Calculated properties

With PBEsol, we obtain for Si: silicon with 4 Si added, in charge state +2, structure 7d0ed7 an energy relative to the starting structure of -0.79 eV.
Calculations on HfO2: polar orthorhombic HfO2 with 1 O, 1 Zr and 1 H added, and 1 Hf removed, in charge state −2, structure c8bafc with PBEsol yield an energy relative to the starting structure of 0.28 eV.
Calculations on SiC: 4H-SiC with 1 N added, and 1 C and 1 Si removed, in charge state −1, structure 3ad39d with PBEsol yield an energy relative to the starting structure of -1.77 eV.